Computed values

Task: estimate the optB86b-vdW result for a (110)-oriented surface of magnesium gold bismuth telluride (MgAuBiTe3) in P21/m, no. 11 (film thickness 7.8 Å).
Answer: ionization potential 5.04 eV

Task: estimate the r²SCAN result for the (11-20) surface of La2Ag2SiSn in P3m1 (4.6 Å film).
Answer: ionization potential 3.11 eV

Task: estimate the r2SCAN+rVV10 result for a (010)-oriented surface of strontium scandium copper telluride (SrScCuTe3) in P21/m, no. 11 (film thickness 10.5 Å).
Answer: ionization potential 4.74 eV

Task: estimate the HSE06 result for the MgPb2SSe2(010) surface in Imm2, no. 44 (film thickness 8.8 Å).
Answer: ionization potential 4.50 eV

Task: estimate the r2SCAN+rVV10 result for a sheet of AuAsTe in Pca21 (2 layers).
Answer: ionization potential 4.85 eV

Task: estimate the GGA-PBEsol result for the La4N2SSe2(010) surface in C2/m, no. 12 (film thickness 8.0 Å).
Answer: ionization potential 3.51 eV

Q: What does HSE06 give for a (100)-oriented surface of potassium lithium magnesium oxide (KLiMgO2) in C2/m, no. 12 (film thickness 9.3 Å)?
A: The ionization potential is 5.31 eV.

Task: estimate the HSE06 result for the Ba2SeTe(11-20) surface in R-3m, no. 166 (film thickness 19.0 Å).
Answer: ionization potential 4.41 eV